Simulation summary

Bi7O5F11 (C2); r2SCAN; crystal density 8.49 g/cc; decomposition energy ΔE$_d$ (compound minus competing phases) -13 meV/atom; atomisation energy per atom 3.93 eV per atom
orthorhombic Ba$_2$ZnAs$_2$ (Ibam); Boltzmann equation in r²SCAN; off-diagonal fraction κ$_{OD}$/κ$_L$ at room temperature (BTE, r2SCAN) 8.29 %; ratio of the largest to the smallest principal lattice thermal conductivity at room temperature calculated with r2SCAN 1.53; lowest directional κ$_L$ at room temperature (r2SCAN) 1.15 W m⁻¹ K⁻¹; mean relative phonon linewidth at room temperature (r2SCAN) 2.6 %; average lattice thermal conductivity at room temperature from the Boltzmann transport equation with r2SCAN 1.44 W m⁻¹ K⁻¹
orthorhombic CsPd$_2$Sb (Pmmn); r2SCAN; crystal density 6.55 g/cc; decomposition energy ΔE$_d$ (compound minus competing phases) -44 meV/atom; atomisation energy per atom 3.35 eV per atom; D(E$_F$) 0.46 per eV per atom
orthorhombic Sr$_4$Zn$_3$Ge (Amm2); r2SCAN; ΔE$_f$ -0.35 eV per atom
trigonal InGeTe$_3$ (P-31m); HSE06; computed E$_g$^dir 1.33 eV; computed E$_g$ (with SOC) 0.98 eV; crystal density 5.53 g/cc; decomposition energy ΔE$_d$ (compound minus competing phases) -10 meV/atom
perovskite LaZrO$_2$N; r2SCAN; LTC in the direction of easiest heat flow at room temperature from the phonon Boltzmann equation at the r2SCAN level 4.19 W m⁻¹ K⁻¹
orthorhombic MgCd$_2$O$_3$ (Cmcm); HSE06; computed electronic band gap 1.70 eV
Ag2Al2TeSe3 (C2); r²SCAN with independent particles and HSE06's gap, where absorption reaches 1 per μm; photon energy at which the absorption coefficient reaches 1 μm⁻¹ 2.38 eV
monoclinic K$_2$MoO$_4$ (C2/m); r²SCAN's bands fitted to HSE06's (with spin-orbit coupling); electronic band gap used (HSE06 hybrid functional, spin-orbit effects included) 5.87 eV
orthorhombic NaLiTe (Pnma); DD-r²SCANH with spin-orbit coupling; excess of the smallest direct bandgap over the fundamental bandgap at the DD-r2SCANH level 0.29 eV
orthorhombic CaCu$_2$O$_3$ (Pmmn); r²SCAN+U; incompressibility 64 GPa
tetragonal Cu$_2$CdSiSe$_4$ (I-42m); DD-RSH-CAM with spin-orbit coupling; computed smallest vertical gap relative to the band gap E$_g$, both from DD-RSH-CAM 0.00 eV
monoclinic PrTa$_3$O$_9$ (P2$_1$/m); Meep, on r²SCAN with the gap of HSE06; WGP extinction ratio at 365 nm 0.1 dB; TM transmittance of the wire-grid polarizer at 365 nm 96 %
orthorhombic La$_3$HgO (Imma); the bands' velocities (r²SCAN, with PBEsol's spin-orbit correction); plasma frequency ω$_p$ (r²SCAN, with any spin-orbit correction) 2.70 eV
MgCdS2 (P-4m2); r2SCAN; clamped-ion permittivity ε$_∞$ computed with the r2SCAN functional 4.52
orthorhombic VOCl (Pmmn), temperature: 300; HSE06+D3 (remark: without scattering by spins); highest principal lattice thermal conductivity at room temperature from the Peierls–Boltzmann equation with the HSE06 hybrid functional 26.75 W m⁻¹ K⁻¹; average lattice thermal conductivity without isotope scattering at room temperature from the Boltzmann transport equation using HSE06 18.00 W m⁻¹ K⁻¹; κ$_L$ along a at room temperature (HSE06, BTE) 26.75 W m⁻¹ K⁻¹; lattice thermal conductivity along the b axis at room temperature from the Boltzmann transport equation with HSE06 23.80 W m⁻¹ K⁻¹; lattice thermal conductivity along the c axis at room temperature (BTE, HSE06) 2.46 W m⁻¹ K⁻¹